Dy1 Ni2 P2 in I4/mmm, no. 139 was studied in DFT-PBEsol, where its cell volume per atom equals 13.6 Å^3/atom.
Within DFT-r2SCAN, Pd3Te4 in C2/m is found to have a cell volume per atom of 23.6 Å^3/atom.